Computed values

compound & symmetry & system & functional & result & measured \\
\hline
Fe2Ga2S5 & P-3m1 & - & r2SCAN+rVV10 & atomic volume 18.9 A^3/atom & - \\
C3TaZr2 & I4/mmm & Co interstitial & r²SCAN & Co–host binding energy for a single guest atom -3.76 eV; effective volume of one added cobalt atom 16.3 Å³; change in the cell's net magnetic moment due to a single cobalt interstitial 0.00 Bohr magnetons & - \\
Ga2LaRu & Cmcm & - & r²SCAN & atomic volume 19.9 A^3/atom & - \\
PdO2 & Pnnm & - & r²SCAN & calculated smallest direct band-gap energy Eg,dir 0.85 eV & - \\
CuO4Ru & I41md & - & r²SCAN & atomic volume 10.1 A^3/atom & - \\
InRu4Zr3 & R-3m & - & r²SCAN & calculated electronic band gap 0.00 eV & - \\
cubic O2Zr & - & - & HSE & net spin moment 0.00 μB/atom & - \\
Al2Fe8Si & R-3m & - & r²SCAN & maximum magnetic moment on an individual atom 2.65 Bohr magnetons; magnetization 1.68 T; abs(P(EF)) 42 %; energetic preference for ferromagnetism over the lowest-lying alternative ordering 28 meV per magnetic atom & - \\
Ge2Zr (131) surface & Cmcm & sites: 2 & the study of adsorption in the RPA (on RPBE's orbitals and structures) & RPA energy of atop CO relative to its most stable non-atop site -0.20 eV & - \\
MgRu2O6 & P42/mnm & - & r2SCAN+U & calculated smallest direct band-gap energy Eg,dir 0.95 eV & - \\
Sb8Se9S3 & P-1 & As on Se's site & the study of a defect (r2SCAN+rVV10, against HSE06's band edges) & defect formation energy E_f (EF at midgap, most favorable chemical potentials) 0.60 eV & - \\
Ba5GaI4 & I4/m & - & r2SCAN+rVV10 & rigidity modulus 10 GPa; Young's modulus 26 GPa & - \\
GeN4SiZn2 & P21 & - & DD-RSH-CAM with spin-orbit coupling & calculated DD-RSH-CAM direct–fundamental gap difference Eg,dir − Eg 0.00 eV & - \\
BaGa2GeS6 & P1 & - & r2SCAN+rVV10 & mass density 3.90 g/cm3; E_hull (compound itself excluded from the hull) -20 meV per atom; cohesive energy per atom 4.21 eV per atom & BaGa2GeS6 (trigonal, R3): density 3.89 g/cm³ (calculated from lattice parameters, X-ray) \\
C4N4PtZn & P42/mcm & - & r2SCAN+rVV10 & mass density 3.20 g/cm3; E_hull (compound itself excluded from the hull) 269 meV per atom; cohesive energy per atom 5.66 eV per atom & - \\
Cu2SiTe3 & Cc & - & r2SCANh & calculated smallest direct band-gap energy Eg,dir 1.02 eV; calculated band gap in the presence of spin-orbit coupling 0.77 eV; mass density 5.74 g/cm3; E_hull (compound itself excluded from the hull) 7 meV per atom & Cu2SiTe3 (cubic): density 5.47 g/cm³ (possibly tetragonal) \\